Calculations on IrZrSi [Pnma] with DFT-PBEsol yield a bulk modulus B0 of 218 GPa.
Calculations on RhRuHf2 [P4/mmm] with vdW-DF3-opt2 yield a bulk modulus B0 of 200 GPa.
Calculations on ordered BaLa3Te1.5S2.5 [Imm2] with SevenNet-l3i5 (machine-learned potential) yield a bulk modulus B0 of 52 GPa.
Calculations on La8GeSe4S3 [R-3m] with DFT (LDA) yield a bulk modulus B0 of 84 GPa.
With PET-MAD-S 1.6 (machine-learned potential), we obtain for La2Pt2Si3Ge [Amm2] a bulk modulus B0 of 95 GPa.
Calculations on AgPd8 [I4/mmm] with PET-OMAD-S (machine-learned potential) yield a bulk modulus B0 of 186 GPa.
With PET-OMAD-S (machine-learned potential), we obtain for PdPtGe2 [Pmn2_1] a bulk modulus B0 of 147 GPa.
Calculations on Ga3InPdSr [Cmcm] with DFT-r2SCAN yield a bulk modulus B0 of 60 GPa.
Calculations on WSi3O8 [C222] with CHGNet 0.3.0 (machine-learned potential) yield a bulk modulus B0 of 189 GPa.
Calculations on AuAlS2 [P2/c] with DFT-PBEsol yield a bulk modulus B0 of 85 GPa.
Calculations on ordered Cd0.25Hg0.25Zn0.5Te [P-4m2] with Stillinger-Weber (force field) yield a bulk modulus B0 of 47 GPa.
Calculations on Ti3AsSe3 [P6_3/m] with PET-OMat-S (machine-learned potential) yield a bulk modulus B0 of 59 GPa.
With DFT-PBEsol, we obtain for Mg8Ag6Sn [R-3] a bulk modulus B0 of 59 GPa.
Calculations on ZnSr2AsSb [Cmc2_1] with DFT-PBEsol yield a bulk modulus B0 of 38 GPa.
Calculations on Zr4S3OH4Br4 [R3m] with SevenNet-l3i5+D3(BJ) (machine-learned potential) yield a bulk modulus B0 of 48 GPa.
Calculations on AuAsTe [Cm] with PET-OMAD-S (machine-learned potential) yield a bulk modulus B0 of 48 GPa.